{"formula": "rhombohedral Ga2Co15Pr2", "sg": "R-3m, #166", "xc": "r²SCAN", "Pr site magnetic moment without 4f moments [μB]": -0.22, "Ga site magnetic moment without 4f moments [μB]": -0.04}
{"formula": "rhombohedral Pr7BBr12", "sg": "R-3, #148", "xc": "r²SCAN+rVV10", "B site magnetic moment without 4f moments [μB]": -0.10}
{"formula": "PrFe4As12", "sg": "Im-3", "xc": "r²SCAN", "Pr site magnetic moment without 4f moments [μB]": -0.08, "Fe site magnetic moment without 4f moments [μB]": 0.38}
{"formula": "SmMn7O12", "sg": "Im-3", "xc": "r²SCAN+U", "O site magnetic moment without 4f moments [μB]": -0.03}
{"formula": "orthorhombic thulium manganite (TmMnO3)", "sg": "Pnma, #62", "xc": "r²SCAN+U", "Mn site magnetic moment without 4f moments [μB]": 3.34}
{"formula": "tetragonal ZrErSb", "sg": "I4/mmm, #139", "xc": "r²SCAN", "Er site magnetic moment without 4f moments [μB]": 0.05, "Zr site magnetic moment without 4f moments [μB]": 0.05}
{"formula": "tetragonal U2ErO2S3", "sg": "I4/mmm, #139", "xc": "r²SCAN", "O site magnetic moment without 4f moments [μB]": -0.04}
{"formula": "Na3Dy3PaS8", "sg": "R-3m", "xc": "r²SCAN", "Pa site magnetic moment without 4f moments [μB]": 0.90}
{"formula": "cubic AuNi4Er", "sg": "F-43m, #216", "xc": "r²SCAN", "Er site magnetic moment without 4f moments [μB]": -0.06, "Ni site magnetic moment without 4f moments [μB]": 0.40}
{"formula": "quadruple perovskite TmCu3Mn4O12", "sg": "Im-3", "xc": "r²SCAN+U", "Cu site magnetic moment without 4f moments [μB]": -0.64, "Mn site magnetic moment without 4f moments [μB]": 2.87, "O site magnetic moment without 4f moments [μB]": -0.10}
{"formula": "monoclinic Ir2Ho5O12", "sg": "C2/m, #12", "xc": "r²SCAN", "Ir site magnetic moment without 4f moments [μB]": 0.65}
{"formula": "CrB-type GaNd", "xc": "r²SCAN", "Nd site magnetic moment without 4f moments [μB]": 0.10}
{"formula": "Tb3Ru4Al12", "sg": "P63/mmc", "xc": "r²SCAN", "Tb site magnetic moment without 4f moments [μB]": 0.06}
{"formula": "Er2Co(SO4)2(TeO3)2", "sg": "P-1", "xc": "r²SCAN+U", "Co site magnetic moment without 4f moments [μB]": 2.61}
{"formula": "rhombohedral Fe17Dy2N3", "sg": "R-3m, #166", "xc": "r²SCAN", "Dy site magnetic moment without 4f moments [μB]": -0.12, "N site magnetic moment without 4f moments [μB]": 0.04}
{"formula": "rhombohedral NpDy3Rb4S8", "sg": "R-3m, #166", "xc": "r²SCAN+rVV10", "Np site magnetic moment without 4f moments [μB]": 3.62}
{"formula": "K2Dy2PaS6", "sg": "C2/m", "xc": "r²SCAN+rVV10", "Pa site magnetic moment without 4f moments [μB]": 0.90}
{"formula": "perovskite-type Rh3ErB", "xc": "r²SCAN", "Rh site magnetic moment without 4f moments [μB]": 0.17}
{"formula": "Ho2CuB8O16", "sg": "Pbam", "xc": "r²SCAN", "Cu site magnetic moment without 4f moments [μB]": 0.71}